DFT results

formula  symmetry  method  elastic modulus C44 [GPa]  Voigt-Reuss-Hill Poisson ratio ν_VRH  aggregate compressional wave velocity V_P [km s⁻¹]  transverse wave speed c_T in a polycrystalline solid [km s⁻¹]  θ_D from elastic constants [K]
Fe6Cu3PdIr2  P4/mmm  PET-OMat-S (machine-learned potential)  115.2  0.270  4.902  2.752  391.1